Calculated properties

Task: estimate the DFT-r2SCAN result for La$_8$RuCu$_2$ intermetallic (space group C2/m, No. 12).
Answer: partial DOS of La 5d states at E$_F$ per eV and La atom 0.96, partial DOS of La 4f states at E$_F$ per eV and La atom 0.11, partial DOS of Ru 4d states at E$_F$ per eV and Ru atom 0.41 and partial DOS of Cu 3d states at E$_F$ per eV and Cu atom 0.10

Q: What does DFT-r2SCAN give for AsC$_2$Mn$_4$Zn (space group P$\bar{6}$m2, No. 187)?
A: The partial DOS of Mn 3d states at E$_F$ per eV and Mn atom is 0.39, the partial DOS of Zn 3d states at E$_F$ per eV and Zn atom is 0.008, the partial DOS of C 2p states at E$_F$ per eV and C atom is 0.032, the partial DOS of As 4s states at E$_F$ per eV and As atom is 0.031 and the partial DOS of As 4p states at E$_F$ per eV and As atom is 0.092.

Task: estimate the DFT-r2SCAN result for La$_2$Au$_4$InGa$_3$ intermetallic (space group P$\bar{4}$m2, No. 115).
Answer: partial DOS of La 5d states at E$_F$ per eV and La atom 1.03, partial DOS of La 4f states at E$_F$ per eV and La atom 0.11, partial DOS of Au 5d states at E$_F$ per eV and Au atom 0.13, partial DOS of In 5s states at E$_F$ per eV and In atom 0.035, partial DOS of In 5p states at E$_F$ per eV and In atom 0.42 and partial DOS of Ga 4s states at E$_F$ per eV and Ga atom 0.050

Task: estimate the DFT-r2SCAN result for YScMg$_6$ intermetallic (space group P4/mmm, No. 123).
Answer: partial DOS of Y 4d states at E$_F$ per eV and Y atom 1.07 and partial DOS of Sc 3d states at E$_F$ per eV and Sc atom 1.20